ωB97X-D3(BJ) run on gaseous RuOBr2, name: dibromooxoruthenium (remark: a ground state's spin is unsure) finished: Hirshfeld charge on the Ru atom = 0.50 e, Hirshfeld charge on the O atom = -0.18 e, Hirshfeld charge on each Br atom = -0.16 e
ωB97X-D3(BJ) run on gaseous RuCpEt⁺, doublet, cation of: (cyclopentadienyl)(ethyl)ruthenium finished: Hirshfeld charge on the Ru atom = 0.53 e, Hirshfeld charge on the cyclopentadienyl ligand = 0.32 e, Hirshfeld charge on the ethyl ligand = 0.15 e, Hirshfeld spin population on the Ru atom = 0.79, Hirshfeld spin population on the cyclopentadienyl ligand = 0.11, Hirshfeld spin population on the ethyl ligand = 0.10
ωB97X-D3(BJ) run on gaseous Ru(OMe)2, name: dimethoxoruthenium finished: Hirshfeld charge on the Ru atom = 0.57 e, Hirshfeld charge on each methoxo ligand = -0.28 e, Hirshfeld spin population on the Ru atom = 3.39, Hirshfeld spin population on each methoxo ligand = 0.31
ωB97X-D3(BJ) run on gaseous Ru(chd)⁺, doublet, cation of: (1,3-cyclohexadiene)ruthenium finished: Hirshfeld charge on the Ru atom = 0.64 e, Hirshfeld charge on the 1,3-cyclohexadiene ligand = 0.36 e, Hirshfeld spin population on the Ru atom = 1.03, Hirshfeld spin population on the 1,3-cyclohexadiene ligand = -0.03
ωB97X-D3(BJ) run on gaseous RuCpH(CO)2⁻, doublet, anion of: dicarbonyl(cyclopentadienyl)hydridoruthenium (remark: the ion is at best metastable) finished: Hirshfeld charge on the Ru atom = 0.23 e, Hirshfeld charge on the cyclopentadienyl ligand = -0.49 e, Hirshfeld charge on the lone H on the central Ru = -0.11 e, least positive Hirshfeld charge on one carbonyl ligand = -0.33 e, most positive Hirshfeld charge on one carbonyl ligand = -0.30 e, Hirshfeld spin population on the Ru atom = 0.38
ωB97X-D3(BJ) run on gaseous RuI2⁺, sextet, cation of: ruthenium diiodide (remark: a ground state's spin is unsure) finished: Hirshfeld charge on the Ru atom = 0.64 e, Hirshfeld charge on each I atom = 0.18 e, Hirshfeld spin population on the Ru atom = 3.53, Hirshfeld spin population on each I atom = 0.73
ωB97X-D3(BJ) run on gaseous RuH2Cl2⁻, doublet, anion of: dichlorodihydridoruthenium finished: Hirshfeld charge on the Ru atom = 0.12 e, Hirshfeld charge on each H atom = -0.10 e, Hirshfeld charge on each Cl atom = -0.46 e, Hirshfeld spin population on the Ru atom = 0.90, Hirshfeld spin population on each H atom = -0.01, Hirshfeld spin population on each Cl atom = 0.06
ωB97X-D3(BJ) run on gaseous Ru(CO)2(PF3)⁺, doublet, cation of: dicarbonyl(trifluorophosphine)ruthenium finished: Hirshfeld charge on the Ru atom = 0.45 e, Hirshfeld charge on each carbonyl ligand = 0.14 e, Hirshfeld charge on the trifluorophosphine ligand = 0.28 e, Hirshfeld spin population on the Ru atom = 0.97, Hirshfeld spin population on each carbonyl ligand = 0.01, Hirshfeld spin population on the trifluorophosphine ligand = 0.02
ωB97X-D3(BJ) run on gaseous RuCl2(CO)3⁻, doublet, anion of: tricarbonyldichlororuthenium finished: Hirshfeld charge on the Ru atom = 0.24 e, Hirshfeld charge on each Cl atom = -0.43 e, least positive Hirshfeld charge on one carbonyl ligand = -0.13 e, most positive Hirshfeld charge on one carbonyl ligand = -0.10 e, Hirshfeld spin population on the Ru atom = 0.63, Hirshfeld spin population on each Cl atom = 0.05
ωB97X-D3(BJ) run on gaseous RuCl2(CO)2⁻, doublet, anion of: dicarbonyldichlororuthenium finished: Hirshfeld charge on the Ru atom = 0.26 e, Hirshfeld charge on each Cl atom = -0.46 e, Hirshfeld charge on each carbonyl ligand = -0.17 e, Hirshfeld spin population on the Ru atom = 0.99, Hirshfeld spin population on each Cl atom = 0.01, Hirshfeld spin population on each carbonyl ligand = 0.00
ωB97X-D3(BJ) run on gaseous Ru(CO)3(PF3)⁺, doublet, cation of: tricarbonyl(trifluorophosphine)ruthenium finished: Hirshfeld charge on the Ru atom = 0.33 e, least positive Hirshfeld charge on one carbonyl ligand = 0.13 e, most positive Hirshfeld charge on one carbonyl ligand = 0.15 e, Hirshfeld charge on the trifluorophosphine ligand = 0.27 e, Hirshfeld spin population on the Ru atom = 0.96, Hirshfeld spin population on each carbonyl ligand = 0.01
ωB97X-D3(BJ) run on gaseous Ru(CO)3(tBu-dad)⁻, doublet, anion of: tricarbonyl(1,4-di-tert-butyl-1,4-diazabutadiene)ruthenium finished: Hirshfeld charge on the Ru atom = 0.26 e, least positive Hirshfeld charge on one carbonyl ligand = -0.26 e, most positive Hirshfeld charge on one carbonyl ligand = -0.20 e, Hirshfeld charge on the 1,4-di-tert-butyl-1,4-diazabutadiene ligand = -0.52 e, Hirshfeld spin population on the Ru atom = 0.03, lowest Hirshfeld spin population on one carbonyl ligand = -0.01
ωB97X-D3(BJ) run on gaseous RuMeCl3⁻, doublet, anion of: trichloro(methyl)ruthenium (remark: a ground state's spin is unsure) finished: Hirshfeld charge on the Ru atom = 0.34 e, Hirshfeld charge on the methyl ligand = -0.20 e, least positive Hirshfeld charge on one Cl atom = -0.40 e, most positive Hirshfeld charge on one Cl atom = -0.34 e, Hirshfeld spin population on the Ru atom = 0.84, Hirshfeld spin population on the methyl ligand = 0.01
ωB97X-D3(BJ) run on gaseous Ru(PhEt)⁻, quartet, anion of: (ethylbenzene)ruthenium finished: Hirshfeld charge on the Ru atom = -0.37 e, Hirshfeld charge on the ethylbenzene ligand = -0.63 e, Hirshfeld spin population on the Ru atom = 2.77, Hirshfeld spin population on the ethylbenzene ligand = 0.22
ωB97X-D3(BJ) run on gaseous Ru(O)H⁺, triplet, cation of: hydridooxoruthenium (remark: a ground state's spin is unsure) finished: Hirshfeld charge on the Ru atom = 1.06 e, Hirshfeld charge on the O atom = -0.08 e, Hirshfeld charge on the H atom = 0.02 e, Hirshfeld spin population on the Ru atom = 1.51, Hirshfeld spin population on the O atom = 0.47, Hirshfeld spin population on the H atom = 0.02